{"formula": "quartz (silicon(IV) oxide)", "sg": "P3221, trigonal", "case": "(K_{i} + Mg_{Si}) complex, ground-state structure at each charge state q", "xc": "HSE06", "remark": "the supercell may bias an open shell's anisotropy; depends on the cell's size; it may have changed its form; not checked against measurements", "strain-induced shift in formation energy under +2% in-plane biaxial strain on (001), charge state q = 0 [meV]": -391}